First-principles data

A neutral Al vacancy (V(Al)) (6-fold site) in rhombohedral In6Al7 intermetallic [R-3m] (aluminum-rich, 26 atoms/cell) was studied in DFT-PBEsol (remark: doubtful), where its defect formation energy equals 0.59 eV. A neutral Rh-on-Co antisite defect (Rh(Co)) (next to 4 Al, 4 Co, 2 Ni and 2 Rh) in orthorhombic RhCo6Ni2Al3 intermetallic [Fmmm] (relative to the pure elements, supercell of 36 atoms) was studied in DFT-PBEsol (remark: doubtful: it relaxed to a cell whose proportions differ from the given one's by over 8%), where its defect formation energy equals -0.28 eV. A neutral Ta vacancy (V(Ta)) in rhombohedral tantalum tungsten sulfide (TaWS4) [R3m] (relative to the pure elements, supercell of 24 atoms) was studied in HSE06+D3(BJ) (remark: doubtful: it includes the strain energy of another functional's geometry), where its defect formation energy equals 6.57 eV. Within DFT (r2SCAN), a neutral O interstitial in C [Fd-3m] (54-atom cell, from the pure elements) is found to have a defect formation energy of 8.24 eV. Within DFT-PBEsol, a neutral Hf vacancy (V(Hf)) in orthorhombic hafnium zirconium oxide (HfZr2O) [Pnna] (relative to the pure elements, supercell of 32 atoms) is found to have a defect formation energy of 2.89 eV. A neutral Ti vacancy (V(Ti)) (site 2 of 2) in triclinic hafnium titanium nitride (HfTi2N3) [P-1] (relative to the pure elements, supercell of 24 atoms) was studied in MACE-MPA-0 (machine-learned potential), where its defect formation energy equals 3.23 eV. Within SCAN, a neutral Sn interstitial (Sn(i)) in triclinic Pb2SnS2Se [P1] (relative to the pure elements, supercell of 36 atoms) (remark: doubtful: it includes the strain energy of another functional's geometry) is found to have a defect formation energy of 1.81 eV. Within BEEF-vdW, a neutral Pt interstitial (Pt(i)) in tetragonal strontium rhodium platinum silicide (Sr2RhPt3Si4) [P-4m2] (relative to the pure elements, supercell of 30 atoms) (remark: doubtful: it includes the strain energy of another functional's geometry) is found to have a defect formation energy of 2.06 eV. Within DFT-PBEsol, a neutral Li vacancy (site 2 of 2) in NaLi2InF6 [R3] (40-atom cell, from the pure elements) is found to have a defect formation energy of 6.89 eV. A neutral Se interstitial (Se(i)) in triclinic BaSc2Se4O12 [P-1] (relative to the pure elements, supercell of 38 atoms) was studied in MACE-MPA-0 (machine-learned potential), where its defect formation energy equals 2.17 eV. Within DFT-PBEsol, a neutral Ge vacancy (V(Ge)) (12-fold site) in rhombohedral lanthanum germanide (LaGe3) [R-3m] (germanium-rich, 48 atoms/cell) is found to have a defect formation energy of 0.38 eV. A neutral vanadium vacancy (Vac(V)) in orthorhombic calcium vanadium oxide (Ca2VO3) [Immm] (relative to the pure elements, supercell of 36 atoms) was studied in r2SCAN+D3(BJ) (remark: doubtful: it includes the strain energy of another functional's geometry), where its defect formation energy equals 1.12 eV. A neutral Pt vacancy (V(Pt)) in tetragonal YPt2Cu intermetallic [P4/mmm] (relative to the pure elements, supercell of 32 atoms) was studied in DFT-PBEsol, where its defect formation energy equals 2.11 eV. Within PET-OMat-S (machine-learned potential), a neutral H interstitial in BaRh2Zn [R3m] (32-atom cell, from the pure elements) is found to have a defect formation energy of -0.46 eV. A neutral Te vacancy (V(Te)) (next to 3 Cd and 1 Mg) in monoclinic Mg3Cd3S4Te2 [Cm] (relative to the pure elements, supercell of 36 atoms) was studied in hybrid DFT (HSE06) (remark: doubtful: it includes the strain energy of another functional's geometry), where its defect formation energy equals 1.94 eV. A neutral interstitial H atom (H(i)) in hexagonal tantalum tungsten vanadium sulfide (TaWV2S8) [P-6m2] (relative to the pure elements, supercell of 36 atoms) was studied in HSE06+D3(BJ) (remark: doubtful: it includes the strain energy of another functional's geometry), where its defect formation energy equals -0.31 eV.